DFT results

YBiSn2O7 in Imma by r2SCANh -> computed band gap Eg 4.19 eV
CsLaZnTe3 in Cmcm by r2SCAN+rVV10 -> ρ 5.22 g/cm^3, signed distance to the hull of all other phases (positive above) -3 meV per atom, atomisation energy per atom 3.72 eV/atom; vs experiment: density = 5.248 g/cm³ (orthorhombic, 153 K, calculated from X-ray cell)
Hf7TiO16 in P-1 by DFT (r2SCAN) -> ρ 9.49 g/cm^3, signed distance to the hull of all other phases (positive above) 16 meV per atom, atomisation energy per atom 7.67 eV/atom
cubic intermetallic AcAl2(1 0 0) surface in Fd-3m by DFT (r2SCAN) -> γ_surf 1.06 J m-2